Computed values

We ran PBEsol on Cu2FeAlO4 (space group P-3m1) (+3% biaxial strain in the (10-10) plane) and found that its density of states within about 0.2 eV of the Fermi level is 0.344 states/eV per atom, its spin polarisation near the Fermi level is -99.33 %, its largest spin moment on one atom is 1.007 μB and its mean in-plane stress, positive in tension is 11.48 GPa.

When SnSTe (space group #10) is calculated with LAK, the density of states within about 0.2 eV of the Fermi level is 0.120 states/eV per atom.

When Ti8Ni (space group I4/mmm) is calculated with PBEsol, the density of states within about 0.2 eV of the Fermi level is 1.701 states/eV per atom.

Measurements on unstrained MnAl (τ, P4/mmm) find an ordered moment of 1.94 μB (for Mn). When manganese aluminum (space group #221) ((110) plane strained biaxially by +1%) is calculated with HSE06, the density of states within about 0.2 eV of the Fermi level is 0.304 states/eV per atom, the spin polarisation near the Fermi level is -47.28 % and the largest spin moment on one atom is 3.785 μB.

When ZrTa2WC4 (space group #12) is calculated with HSE06, the density of states within about 0.2 eV of the Fermi level is 0.292 states/eV per atom.

When MgTaRuAu (space group #216) is calculated with rSCAN, the density of states within about 0.2 eV of the Fermi level is 0.732 states/eV per atom and the mean Fermi velocity is 3.786 10⁵ m/s.

We ran r²SCAN on Ti4Mn3Fe (space group #123) ((100) plane strained biaxially by +1%) and found that its density of states within about 0.2 eV of the Fermi level is 0.959 states/eV per atom, its energy relative to the unstrained cell is 2.798 meV/atom and its mean in-plane stress, positive in tension is 3.752 GPa.

We ran r²SCAN on Rh2Pt7 (space group #162) and found that its density of states within about 0.2 eV of the Fermi level is 1.766 states/eV per atom.

We ran LDA on ZrSe (space group #189) and found that its density of states within about 0.2 eV of the Fermi level is 0.370 states/eV per atom.

When ScTa3 (space group #225) is calculated with BEEF-vdW, the density of states within about 0.2 eV of the Fermi level is 1.647 states/eV per atom and the mean Fermi velocity is 3.690 10⁵ m/s.

When Mg3NbAu4 (space group #123) ((001) plane strained biaxially by -1%) is calculated with r²SCAN (remark: doubtful: the k-mesh, or the interpolation on it, may be too coarse), the density of states within about 0.2 eV of the Fermi level is 0.395 states/eV per atom.

When TiVCSi (space group #164) is calculated with r2SCAN+rVV10, the density of states within about 0.2 eV of the Fermi level is 0.420 states/eV per atom.

When Fe2Ir4Ni3 (space group C2/m) is calculated with r²SCAN (remark: not the ground state), the density of states within about 0.2 eV of the Fermi level is 1.041 states/eV per atom, the spin polarisation near the Fermi level is -0.13 % and the largest spin moment on one atom is 2.924 μB.

When Pd6AuLi (space group #123) is calculated with HISS+SOC, the density of states within about 0.2 eV of the Fermi level is 0.664 states/eV per atom.

When Fe2Pt (space group P-3m1) (at 20 GPa) is calculated with PBEsol, the density of states within about 0.2 eV of the Fermi level is 1.181 states/eV per atom, the spin polarisation near the Fermi level is -69.11 % and the largest spin moment on one atom is 2.724 μB.

We ran vdW-DF-C09 on Sr2IrPt3Tl4 (space group #115) and found that its density of states within about 0.2 eV of the Fermi level is 0.445 states/eV per atom.

When ScSbS (space group #129) (+4.5% uniaxial deformation along [001], cell otherwise fixed) is calculated with HSE12, the density of states within about 0.2 eV of the Fermi level is 0.066 states/eV per atom.

When ZrNbW (space group #74) (with the lattice vectors of ZrVW) is calculated with rev-vdW-DF2, the density of states within about 0.2 eV of the Fermi level is 0.879 states/eV per atom.

When SnGe3C6 (space group #119) is calculated with MS1, the density of states within about 0.2 eV of the Fermi level is 0.020 states/eV per atom.

We ran HSE06 on Nb5W4Co (space group P4/mmm) (+1.5% biaxial strain in the (100) plane) (remark: not the ground state; doubtful) and found that its density of states within about 0.2 eV of the Fermi level is 0.510 states/eV per atom, its energy relative to the unstrained cell is 9.824 meV/atom and its mean in-plane stress, positive in tension is 6.051 GPa.

When 1T-hafnium(IV) telluride (-0.8% strain applied along the [11-20] axis) is calculated with rev-vdW-DF2, the density of states within about 0.2 eV of the Fermi level is 0.296 states/eV per atom, the mean Fermi velocity is 4.706 10⁵ m/s, the energy relative to the unstrained cell is 0.437 meV/atom and the uniaxial stress, positive in tension is -0.545 GPa.

In experiments on ZrFe2 (Fd-3m), the ordered moment is 1.56 μB (MgCu2 type, for Fe). We ran r2SCAN+SOC on C15 ZrFe2 (space group #227) and found that its density of states within about 0.2 eV of the Fermi level is 0.588 states/eV per atom, its largest spin moment on one atom is 2.445 μB and its largest orbital moment on one atom, in size is 0.039 μB.

We ran optB86b-vdW on Zr4C2AsSe (space group #187) and found that its density of states within about 0.2 eV of the Fermi level is 0.397 states/eV per atom.

When zirconium monotelluride (space group #187) (-3% strain applied along the [1-100] axis) is calculated with r²SCAN, the density of states within about 0.2 eV of the Fermi level is 0.128 states/eV per atom, the energy relative to the unstrained cell is 7.052 meV/atom and the uniaxial stress, positive in tension is -3.200 GPa.